At the revPBE level, Ce1 S1 (Fm3̄m, No. 225) shows a mean Fermi velocity of 1.310 10⁵ m/s.

According to PBE, a sheet of HfZrSe4 (P21/m) (2 layers) has an electron affinity of 5.18 eV.

At the r2SCAN level, Ba1 Hf1 O6 Sr1 Ti1 (Pmm2, No. 25) (remark: doubtful) shows a hole mass (harmonic mean over directions) of 1.288 m_e.

At the PBEsol+D3(BJ) level, Cs3HF2 (Immm) (remark: doubtful) shows a mean electron effective mass of 0.70 m_e.